{"compound": "solid La(C2H12B2N)3(thf) (C2H12B2N has SMILES [BH3-][N+]([BH3-])(C)C)", "system": "molecular crystal, space group Pca21, 8 formula units per primitive cell, hypothetical packing copied from the Nd analogue, an ordered model of a disordered crystal", "method": "PBE0-D4//rev-vdW-DF2", "remark": "the same calculation in rev-vdW-DF2 missed its lab check on differences between like compounds", "vibrationless sublimation energy Δ_subE at 0 K [kJ mol⁻¹]": 118.7, "estimated sublimation enthalpy ΔH_sub at 298 K (static ΔE_sub − 2RT) [kJ mol⁻¹]": 113.8, "D4 term of the sublimation energy excluding zero-point and thermal effects [kJ mol⁻¹]": 126.5}
{"compound": "solid Hf(C11H20N3)(iPr-guan)(NMe2)2 (C11H20N3 has SMILES CC(C)(C)n1ccn(C(C)(C)C)c1=[N-])", "system": "molecular crystal, space group P212121, 4 formula units per primitive cell, hypothetical packing copied from the Ti analogue", "method": "rev-vdW-DF2", "remark": "this method missed its lab check on differences between like compounds; this functional's sublimation energies depend on the pseudopotentials", "vibrationless sublimation energy Δ_subE at 0 K [kJ mol⁻¹]": 148.9, "estimated sublimation enthalpy ΔH_sub at 298 K (static ΔE_sub − 2RT) [kJ mol⁻¹]": 143.9, "energy required to separate the crystal into isolated molecules frozen at their crystal geometry [kJ mol⁻¹]": 156.1, "monomer relaxation energy E(optimized) − E(crystal geometry) [kJ mol⁻¹]": -7.2}
{"compound": "solid CuTi2(OiPr)9Cl", "system": "crystal of discrete molecules packed in P-1, 2 f.u. in the primitive cell", "method": "rev-vdW-DF2", "remark": "this method missed its lab check on differences between like compounds; this functional's sublimation energies depend on the pseudopotentials", "vibrationless sublimation energy Δ_subE at 0 K [kJ mol⁻¹]": 171.4, "estimated sublimation enthalpy ΔH_sub at 298 K (static ΔE_sub − 2RT) [kJ mol⁻¹]": 166.4, "energy required to separate the crystal into isolated molecules frozen at their crystal geometry [kJ mol⁻¹]": 181.1, "monomer relaxation energy E(optimized) − E(crystal geometry) [kJ mol⁻¹]": -9.7}
{"compound": "solid Cr(C10H9)2 (C10H9 has SMILES Cc1ccc2cccc[c-]12)", "system": "crystal of discrete molecules packed in P21/c, 4 f.u. in the primitive cell", "method": "rev-vdW-DF2", "remark": "this method missed its lab check on differences between like compounds; this functional's sublimation energies depend on the pseudopotentials", "vibrationless sublimation energy Δ_subE at 0 K [kJ mol⁻¹]": 124.3, "estimated sublimation enthalpy ΔH_sub at 298 K (static ΔE_sub − 2RT) [kJ mol⁻¹]": 119.4, "energy required to separate the crystal into isolated molecules frozen at their crystal geometry [kJ mol⁻¹]": 125.8, "monomer relaxation energy E(optimized) − E(crystal geometry) [kJ mol⁻¹]": -1.5}
{"compound": "solid V(iPr-amd)(C5Me5)Cl", "system": "crystal of discrete molecules packed in P21/c, 4 f.u. in the primitive cell", "method": "PBE0-D4//rev-vdW-DF2", "remark": "the same calculation in rev-vdW-DF2 missed its lab check on differences between like compounds", "vibrationless sublimation energy Δ_subE at 0 K [kJ mol⁻¹]": 109.5, "estimated sublimation enthalpy ΔH_sub at 298 K (static ΔE_sub − 2RT) [kJ mol⁻¹]": 104.5, "D4 term of the sublimation energy excluding zero-point and thermal effects [kJ mol⁻¹]": 116.7}
{"compound": "solid Re(C9H18N)O3 (C9H18N has SMILES CC1(C)CCCC(C)(C)[N-]1)", "system": "molecular crystal, orthorhombic, sp. gr. Pnma, 4 f.u. per unit cell", "method": "PBE0-D4//rev-vdW-DF2", "remark": "the same calculation in rev-vdW-DF2 missed its lab check on differences between like compounds", "vibrationless sublimation energy Δ_subE at 0 K [kJ mol⁻¹]": 101.4, "heat of sublimation at 298 K [kJ mol⁻¹]": 97.0, "D4 term of the sublimation energy excluding zero-point and thermal effects [kJ mol⁻¹]": 100.0}
{"compound": "solid Cr(C12H18)(CO)3 (C12H18 has SMILES Cc1c(C)c(C)c(C)c(C)c1C)", "system": "molecular solid, Pbca (No. 61), 8 formula units per unit cell", "method": "PBE0-D4//rev-vdW-DF2", "remark": "the same calculation in rev-vdW-DF2 missed its lab check on differences between like compounds", "vibrationless sublimation energy Δ_subE at 0 K [kJ mol⁻¹]": 109.1, "heat of sublimation at 298 K [kJ mol⁻¹]": 104.3, "D4 term of the sublimation energy excluding zero-point and thermal effects [kJ mol⁻¹]": 107.2}
{"compound": "solid Re(C10H15)(CO)3 (C10H15 has SMILES CC1=C(C)CC(C)=C(C)[CH-]1)", "system": "molecular crystal, space group P21/c, 4 formula units per primitive cell, hypothetical packing copied from the Mn analogue", "method": "rev-vdW-DF2", "remark": "this method missed its lab check on differences between like compounds; this functional's sublimation energies depend on the pseudopotentials", "vibrationless sublimation energy Δ_subE at 0 K [kJ mol⁻¹]": 97.9, "heat of sublimation at 298 K [kJ mol⁻¹]": 93.1, "energy required to separate the crystal into isolated molecules frozen at their crystal geometry [kJ mol⁻¹]": 99.9, "monomer relaxation energy E(optimized) − E(crystal geometry) [kJ mol⁻¹]": -2.0}
{"compound": "solid Cr(C8H13O3)3 (C8H13O3 has SMILES CC([O-])=CC(=O)OC(C)(C)C)", "system": "molecular crystal, P21/c symmetry, primitive-cell Z = 4, hypothetical structure with the Fe analogue as template", "method": "r2SCAN+rVV10//rev-vdW-DF2", "remark": "the same calculation in rev-vdW-DF2 missed its lab check on differences between like compounds", "vibrationless sublimation energy Δ_subE at 0 K [kJ mol⁻¹]": 169.5, "estimated sublimation enthalpy ΔH_sub at 298 K (static ΔE_sub − 2RT) [kJ mol⁻¹]": 164.6}
{"compound": "solid W(C10H18F4P2)(CO)5 (C10H18F4P2 has SMILES CC(C)(C)P1C(F)(F)P(C(C)(C)C)C1(F)F)", "system": "crystal of discrete molecules packed in P21/c, 8 f.u. in the primitive cell", "method": "rev-vdW-DF2", "remark": "this method missed its lab check on differences between like compounds; this functional's sublimation energies depend on the pseudopotentials", "vibrationless sublimation energy Δ_subE at 0 K [kJ mol⁻¹]": 119.0, "estimated sublimation enthalpy ΔH_sub at 298 K (static ΔE_sub − 2RT) [kJ mol⁻¹]": 114.0, "energy required to separate the crystal into isolated molecules frozen at their crystal geometry [kJ mol⁻¹]": 122.0, "monomer relaxation energy E(optimized) − E(crystal geometry) [kJ mol⁻¹]": -3.1}
{"compound": "solid Sm(C4H14NSi2)3(thf)2 (C4H14NSi2 has SMILES C[SiH](C)[N-][SiH](C)C)", "system": "molecular crystal, space group P21/c, 4 formula units per primitive cell", "method": "r2SCAN+rVV10//rev-vdW-DF2", "remark": "the same calculation in rev-vdW-DF2 missed its lab check on differences between like compounds", "vibrationless sublimation energy Δ_subE at 0 K [kJ mol⁻¹]": 170.4, "estimated sublimation enthalpy ΔH_sub at 298 K (static ΔE_sub − 2RT) [kJ mol⁻¹]": 165.4}
{"compound": "solid Al2Cu2(OiPr)10", "system": "molecular crystal, P21/c, Z = 2 (primitive cell), ordered model of the disordered structure", "method": "r2SCAN-D4//rev-vdW-DF2", "remark": "the same calculation in rev-vdW-DF2 missed its lab check on differences between like compounds", "vibrationless sublimation energy Δ_subE at 0 K [kJ mol⁻¹]": 170.8, "estimated sublimation enthalpy ΔH_sub at 298 K (static ΔE_sub − 2RT) [kJ mol⁻¹]": 165.9, "D4 term of the sublimation energy excluding zero-point and thermal effects [kJ mol⁻¹]": 122.6}
{"compound": "sublimation reaction 2 ZnBr2(s) → Zn2Br4(g)", "system": "framework structure, space group I41/acd, 16 formula units per primitive cell", "method": "r2SCAN-D4//rev-vdW-DF2", "remark": "the same calculation in rev-vdW-DF2 missed its lab check on differences between like compounds", "vibrationless sublimation energy Δ_subE at 0 K [kJ mol⁻¹]": 191.1, "heat of sublimation at 298 K [kJ mol⁻¹]": 186.1}
{"compound": "sublimation 1/2 Sr2(iPr-guan)4(s) → SrC18H40N6(g)", "system": "crystal of discrete molecules packed in P-1, 2 f.u. in the primitive cell", "method": "PBE0-D4//rev-vdW-DF2", "remark": "the same calculation in rev-vdW-DF2 missed its lab check on differences between like compounds", "vibrationless sublimation energy Δ_subE at 0 K [kJ mol⁻¹]": 184.4, "estimated sublimation enthalpy ΔH_sub at 298 K (static ΔE_sub − 2RT) [kJ mol⁻¹]": 179.4}
{"compound": "sublimation K4(OSiMe3)4(s) → K4(OSiMe3)4(g)", "system": "crystal of discrete molecules packed in F-43c, 2 f.u. in the primitive cell", "method": "PBE0-D4//rev-vdW-DF2", "remark": "the same calculation in rev-vdW-DF2 missed its lab check on differences between like compounds", "vibrationless sublimation energy Δ_subE at 0 K [kJ mol⁻¹]": 184.6, "heat of sublimation at 298 K [kJ mol⁻¹]": 177.5, "D4 term of the sublimation energy excluding zero-point and thermal effects [kJ mol⁻¹]": 159.4}